First-principles data

When the AlBN2 (11-20) surface (R3m, #160) (7.2 Å thick layer) is calculated with PBE, the mean distance to the nearest neighbour is 1.599 Å, the distance between the film's outermost nuclei is 5.997 Å and the shortest distance between two atoms is 1.459 Å. When the O5TaV (010) surface (P21/m, #11) (3.7 Å thick layer) is calculated with PBEsol, the mean distance to the nearest neighbour is 1.763 Å, the distance between the film's outermost nuclei is 2.207 Å and the shortest distance between two atoms is 1.624 Å. We ran LDA on the (0001) surface of Ti3AgS3 (P63/mmc) (11.2 Å film) and found that its mean distance to the nearest neighbour is 2.382 Å, its distance between the film's outermost nuclei is 9.622 Å and its shortest distance between two atoms is 2.295 Å. We ran PBEsol on the ZrGa2-type Al2Ti (010) surface (12.1 Å thick layer) and found that its mean distance to the nearest neighbour is 2.707 Å, its distance between the film's outermost nuclei is 10.25 Å and its shortest distance between two atoms is 2.662 Å.